- La2Te (Cmcm): r2SCAN+rVV10 interband contribution to ε2 at 0.5 eV 52, interband contribution to ε2 at 0.75 eV 41, interband contribution to ε2 at 1 eV 30, interband contribution to ε2 at 1.25 eV 24, interband contribution to ε2 at 1.5 eV 18, interband contribution to ε2 at 2 eV 12
- Ba-Ca-Cu compound BaCa2Cu (Cmcm, no. 63): r2SCAN meta-GGA interband contribution to ε2 at 0.5 eV 74, interband contribution to ε2 at 0.75 eV 41, interband contribution to ε2 at 1 eV 28, interband contribution to ε2 at 1.25 eV 21, interband contribution to ε2 at 1.5 eV 15, interband contribution to ε2 at 2 eV 7.3